DFT results

| compound | symmetry | case | theory | result |
|---|---|---|---|---|
| K2LiAlH6 | Fm-3m | +1.6% biaxial strain in the (001) plane, other dimensions held | PBEsol | E_strained − E_unstrained 1.328 meV per atom; average in-plane stress (tensile positive) 1.115 GPa |
| Ga₂Te₅ | I4/m | shear strain of +3.6% between the [001] and [110] directions | PET-MAD-S 1.6 (machine-learned potential) | E_strained − E_unstrained 2.041 meV per atom; shear stress 0.554 GPa |
| MgZnO₂ | P4̄m2 | biaxial ε_∥ = -3%, (001) plane | PBEsol | E_strained − E_unstrained 7.728 meV per atom; average in-plane stress (tensile positive) -3.406 GPa |
| YAl₃O₆ | R3 | uniaxially strained by +2.25% along [0001] | r²SCAN+D3(BJ) | E_strained − E_unstrained 4.486 meV per atom; uniaxial stress (tension positive) 6.674 GPa |
| MgZnSe₂ | P4̄m2 | biaxial ε_∥ = +0.75%, (001) plane | r²SCAN | E_strained − E_unstrained 0.542 meV per atom; average in-plane stress (tensile positive) 0.491 GPa |
| half-Heusler TiPtGe | F4̄3m | biaxial ε_∥ = -3%, (110) plane | SCAN+rVV10 | E_strained − E_unstrained 32.09 meV per atom; average in-plane stress (tensile positive) -11.20 GPa |
| LiNbO3-type ZnGeO₃ | - | ε = +2% along [112̄0], all other strain components zero | PBEsol | E_strained − E_unstrained 4.499 meV per atom; uniaxial stress (tension positive) 7.381 GPa |
| LaPtI | P3̄m1 | +2.25% equibiaxial strain in (0001), other strain components zero | MACE-MPA-0+D3(BJ) (machine-learned potential) | E_strained − E_unstrained 7.726 meV per atom; average in-plane stress (tensile positive) 1.653 GPa |
| ZnSiN₂ | R3̄m | uniaxially strained by -0.5% along [112̄0] | PBEsol | E_strained − E_unstrained 0.390 meV per atom; uniaxial stress (tension positive) -2.434 GPa |
| Ti2Pt2S3Se5 | Pm | +0.75% uniaxial strain along [001] | r²SCAN+D3(BJ) | E_strained − E_unstrained 0.065 meV per atom; uniaxial stress (tension positive) 0.199 GPa |
| Ga₂AlAs₃ | I4̄m2 | biaxial ε_∥ = -1%, (001) plane | r²SCAN | E_strained − E_unstrained 1.867 meV per atom; average in-plane stress (tensile positive) -1.278 GPa |
| akimotoite (MgSiO₃) | R3̄ | uniaxially strained by +1.5% along [0001] | SOGGA | E_strained − E_unstrained 1.840 meV per atom; uniaxial stress (tension positive) 4.851 GPa |
| K₂HOCl | P2₁/m | uniaxially strained by -1% along [001] | PBEsol+D3 | E_strained − E_unstrained 0.220 meV per atom; uniaxial stress (tension positive) -0.339 GPa |
| w-BN | - | shear strain of +1.5% between the [112̄0] and [11̄00] directions | PET-OMat-S (machine-learned potential) | E_strained − E_unstrained 1.557 meV per atom; shear stress 5.660 GPa |
| TiRhAs | F-43m | +1% uniaxial strain along [111] | MACE-MPA-0 (machine-learned potential) | E_strained − E_unstrained 0.679 meV per atom; uniaxial stress (tension positive) 1.262 GPa |
| InAlCl6 | C2 | -0.5% biaxial strain in the (001) plane | PET-MAD-S 1.6+D3(BJ) (machine-learned potential) | E_strained − E_unstrained 0.307 meV per atom; average in-plane stress (tensile positive) -0.405 GPa |